DFT results

We ran RPBE on r2SCAN geometries on vanadium diffusion by exchange with a vacancy in NbAl$_3$ (niobium trialuminide) (I4/mmm) (replacing aluminum, with an aluminum-site vacancy as its partner) (remark: not checked against measurements; an upper bound; activation energies built on it missed their lab check) and found that its migration barrier within the (001) plane is 1.20 eV, its upper limit on the migration energy for diffusion in all three dimensions is 1.41 eV and its maximum saddle-point energy of the dopant-moving jumps, with the lowest dopant–vacancy pair as zero is 0.89 eV.
When Ta diffusion by exchange with a vacancy in ZrSi$_2$ (zirconium disilicide) (Cmcm) (on Zr's site, paired with a Zr vacancy, axes c < a < b) is calculated with r2SCAN meta-GGA (remark: not checked against measurements; activation energies built on it missed their lab check), the migration barrier within the (010) plane is 5.24 eV, the upper limit on the migration energy for diffusion in all three dimensions is 5.86 eV and the maximum saddle-point energy of the dopant-moving jumps, with the lowest dopant–vacancy pair as zero is 5.24 eV.
When Rh interstitial migration in ZrC (zirconium(IV) carbide) (Fm$\bar{3}$m) is calculated with optB86b-vdW on r2SCAN geometries (remark: not checked against measurements), the migration energy for three-dimensional diffusion is 1.45 eV, the solution energy at the highest saddle point, relative to bulk Rh is 7.82 eV, the energy cost of the true interstitial over the most stable form, where it replaces a host atom on its site is 0.95 eV and the activation energy for migration as a true interstitial, with no stop on a host atom's site is 0.50 eV.
We ran RPBE on r2SCAN geometries on Mg migration by the interstitial mechanism in HfN (Fm-3m) (remark: not checked against measurements) and found that its migration energy for three-dimensional diffusion is 1.60 eV and its solution energy at the highest saddle point, relative to bulk Mg is 11.13 eV.
We ran PBEsol on r2SCAN geometries on K diffusion by exchange with a vacancy in Ti$_5$Si$_3$ (pentatitanium trisilicide) (P6$_3$/mcm) (replacing titanium, with a titanium-site vacancy as its partner) (remark: not checked against measurements; activation energies built on it missed their lab check) and found that its E$_m$ along [001] is 2.84 eV, its upper limit on the migration energy for diffusion in all three dimensions is 3.99 eV and its maximum saddle-point energy of the dopant-moving jumps, with the lowest dopant–vacancy pair as zero is 2.84 eV.
We ran RPBE on r2SCAN geometries on Au interstitial migration in IrSi (iridium monosilicide) (Pnma) (lattice parameters b < a < c) (remark: not checked against measurements) and found that its E$_m$ along [010] is 1.46 eV, its migration energy for three-dimensional diffusion is 2.24 eV, its solution energy at the highest saddle point, relative to bulk Au is 3.99 eV, its energy cost of the true interstitial over the most stable form, where it replaces a host atom on its site is 1.15 eV and its activation energy for migration as a true interstitial, with no stop on a host atom's site is 2.06 eV.
We ran r2SCAN meta-GGA on Li diffusion by exchange with a vacancy in NbSi$_2$ (niobium disilicide) (P6$_2$22) (replacing silicon, with a silicon-site vacancy as its partner) (remark: not checked against measurements; activation energies built on it missed their lab check) and found that its E$_m$ along [001] is 0.85 eV, its upper limit on the migration energy for diffusion in all three dimensions is 1.47 eV and its maximum saddle-point energy of the dopant-moving jumps, with the lowest dopant–vacancy pair as zero is 0.19 eV.
When Na interstitial migration in Ti$_3$SiC$_2$ (titanium carbosilicide) (P6$_3$/mmc) is calculated with optB86b-vdW on r2SCAN geometries (remark: not checked against measurements), the migration barrier within the (001) plane is 0.17 eV, the upper limit on the migration energy for diffusion in all three dimensions is 6.03 eV and the solution energy at the highest saddle point, relative to bulk Na is 4.10 eV.
We ran r2SCAN meta-GGA on diffusion of the pair of substitutional S and a vacancy on Si sites along the coincidence interface of tetragonal MoSi2(110) with Si-terminated 3C-SiC(111) (4:9 supercell match, relative rotation 0.1°, with the strain (-2% and -2.3%) applied to SiC) (remark: this method missed its lab check; an idealized interface) and found that its E$_m$ along [$\bar{1}$11] is 2.68 eV, its migration energy in the plane, orthogonal to [$\bar{1}$11] is 2.68 eV, its lowest activation energy for migration along the boundary minus that in the bulk is 1.53 eV and its migration barrier in the easiest direction minus the bulk's, plus the segregation energy is -0.59 eV.
When Ni diffusion by exchange with a vacancy in NbC (columbium carbide) (Fm$\bar{3}$m) (replacing niobium, with a niobium-site vacancy as its partner) is calculated with optB86b-vdW on r2SCAN geometries (remark: not checked against measurements; a lower path may be missing; activation energies built on it missed their lab check), the migration energy for three-dimensional diffusion is 3.73 eV and the maximum saddle-point energy of the dopant-moving jumps, with the lowest dopant–vacancy pair as zero is 0.54 eV.
We ran RPBE on r2SCAN geometries on W diffusion by exchange with a vacancy in MoP (molybdenum monophosphide) (P$\bar{6}$m2) (replacing molybdenum, with a molybdenum-site vacancy as its partner) (remark: not checked against measurements; a structure wasn't relaxed in its final electronic state; activation energies built on it missed their lab check) and found that its migration barrier within the (001) plane is 4.21 eV, its upper limit on the migration energy for diffusion in all three dimensions is 5.30 eV and its maximum saddle-point energy of the dopant-moving jumps, with the lowest dopant–vacancy pair as zero is 4.21 eV.
When In diffusion by exchange with a vacancy in MoN (molybdenum mononitride) (Pnma) (on the Mo site, paired with a V_Mo, axes b < c < a) is calculated with RPBE on r2SCAN geometries (remark: not checked against measurements; the perfect host can distort, which makes this less sure; a structure wasn't relaxed in its final electronic state; activation energies built on it missed their lab check), the E$_m$ along [010] is 3.15 eV, the upper-bound migration barrier for diffusion in the (100) plane is 3.33 eV, the upper limit on the migration energy for diffusion in all three dimensions is 3.52 eV and the maximum saddle-point energy of the dopant-moving jumps, with the lowest dopant–vacancy pair as zero is 0.50 eV.
When Ta interstitial migration in N$_3$Nb$_4$ (I4/mmm) is calculated with PBEsol on r2SCAN geometries (remark: not checked against measurements), the migration barrier within the (001) plane is 1.05 eV, the upper limit on the migration energy for diffusion in all three dimensions is 3.17 eV, the solution energy at the highest saddle point, relative to bulk Ta is 8.66 eV, the energy cost of the true interstitial over the most stable form, where it replaces a host atom on its site is 0.27 eV and the activation energy for migration as a true interstitial, with no stop on a host atom's site is 2.90 eV.
When Y diffusion by exchange with a vacancy in TaSi$_2$ (tantalum disilicide) (P6$_2$22) (replacing tantalum, with a tantalum-site vacancy as its partner) is calculated with r2SCAN meta-GGA (remark: not checked against measurements; an upper bound; activation energies built on it missed their lab check), the E$_m$ along [001] is 5.90 eV, the upper limit on the migration energy for diffusion in all three dimensions is 5.92 eV and the maximum saddle-point energy of the dopant-moving jumps, with the lowest dopant–vacancy pair as zero is 4.79 eV.
We ran r2SCAN meta-GGA on Pd migration by the interstitial mechanism in zinc-blende ZnS (F-43m) (path: the lowest for long-range travel, charge 0) (remark: not checked against measurements) and found that its migration energy is 0.38 eV, its pressure derivative of the migration barrier, dE_m/dP is 4.5 Å^3, its strain derivative of the migration barrier for biaxial strain in the (001) plane (tensile positive), minimum over orientations is -19 meV/%, its rate of change of the diffusion barrier with equibiaxial tensile strain in the (001) plane, highest value over orientations is -16 meV/%, its min. dE_m/dε over orientations (uniaxial stress ∥ [110], tensile ε > 0) is -21 meV/% and its maximum strain derivative of the migration barrier over orientations, uniaxial stress along [110] (tensile strain positive) is 4 meV/%.
We ran RPBE on r2SCAN geometries on Ti diffusion by exchange with a vacancy in MoC (molybdenum monocarbide) (P$\bar{6}$m2) (replacing molybdenum, with a molybdenum-site vacancy as its partner) (remark: not checked against measurements; activation energies built on it missed their lab check) and found that its migration barrier within the (001) plane is 2.93 eV, its upper limit on the migration energy for diffusion in all three dimensions is 3.19 eV and its maximum saddle-point energy of the dopant-moving jumps, with the lowest dopant–vacancy pair as zero is 1.70 eV.
When K diffusion by exchange with a vacancy in Al$_3$Ni$_2$ (P$\bar{3}$m1) (replacing nickel, with a nickel-site vacancy as its partner) is calculated with RPBE on r2SCAN geometries (remark: not checked against measurements; an upper bound; activation energies built on it missed their lab check), the migration barrier within the (001) plane is 3.00 eV, the upper limit on the migration energy for diffusion in all three dimensions is 3.55 eV and the maximum saddle-point energy of the dopant-moving jumps, with the lowest dopant–vacancy pair as zero is 2.42 eV.
When Nb diffusion by exchange with a vacancy in ZrB$_2$ (zirconium boride) (P6/mmm) (replacing zirconium, with a zirconium-site vacancy as its partner) is calculated with RPBE on r2SCAN geometries (remark: not checked against measurements; activation energies built on it missed their lab check), the migration barrier within the (001) plane is 6.51 eV, the upper limit on the migration energy for diffusion in all three dimensions is 8.00 eV and the maximum saddle-point energy of the dopant-moving jumps, with the lowest dopant–vacancy pair as zero is 6.51 eV.
When Ga diffusion by exchange with a vacancy in RhAl (rhodium aluminide) (Pm$\bar{3}$m) (replacing rhodium, with a rhodium-site vacancy as its partner) is calculated with RPBE on r2SCAN geometries (remark: not checked against measurements; an upper bound; activation energies built on it missed their lab check), the migration energy for three-dimensional diffusion is 3.06 eV and the maximum saddle-point energy of the dopant-moving jumps, with the lowest dopant–vacancy pair as zero is 0.88 eV.
When migration of the C$_\text{O}$–V$_\text{O}$ pair in alpha-quartz germanium(IV) oxide (path: the lowest for long-range travel along one line, charge -2) is calculated with r2SCAN meta-GGA (remark: not checked against measurements), the migration energy is 2.76 eV.
When Re interstitial migration in TaN (tantalum(III) nitride) (P$\bar{6}$m2) is calculated with r2SCAN meta-GGA (remark: not checked against measurements), the migration barrier within the (001) plane is 1.29 eV, the migration energy for three-dimensional diffusion is 3.00 eV and the solution energy at the highest saddle point, relative to bulk Re is 15.24 eV.
We ran HSE06 on r2SCAN geometries on Mo interstitial migration in N$_3$Ta$_4$ (I4/mmm) (vacancy-ordered B1 superstructure) (remark: not checked against measurements; a lower path may be missing; a hybrid on so coarse a k-mesh is unreliable in a metal) and found that its migration energy for three-dimensional diffusion is 2.62 eV.
When Cu diffusion by exchange with a vacancy in Al$_3$Ru$_2$ (I4/mmm) (replacing aluminum, with an aluminum-site vacancy as its partner) is calculated with PBEsol on r2SCAN geometries (remark: not checked against measurements; an upper bound; activation energies built on it missed their lab check), the migration barrier within the (001) plane is 0.83 eV, the upper limit on the migration energy for diffusion in all three dimensions is 2.43 eV and the maximum saddle-point energy of the dopant-moving jumps, with the lowest dopant–vacancy pair as zero is 0.41 eV.
When Re diffusion by exchange with a vacancy in HfC (hafnium(IV) carbide) (Fm$\bar{3}$m) (replacing hafnium, with a hafnium-site vacancy as its partner) is calculated with r2SCAN meta-GGA (remark: not checked against measurements; a lower path may be missing; activation energies built on it missed their lab check), the migration energy for three-dimensional diffusion is 5.50 eV and the maximum saddle-point energy of the dopant-moving jumps, with the lowest dopant–vacancy pair as zero is 5.50 eV.